crystal & space group & system & method & remark & result \\
\hline
In3As2Sb & P3m1 & - & vdW-DF-cx & doubtful: it includes the strain energy of another functional's geometry & formation energy per atom -0.14 eV atom⁻¹ \\
IrPt$_{3}$GeSi$_{3}$ & R3 & at 4.5 GPa & SCAN & - & D(E) averaged from about 0.2 eV below to about 0.2 eV above E$_{F}$ 0.237 states/eV per atom \\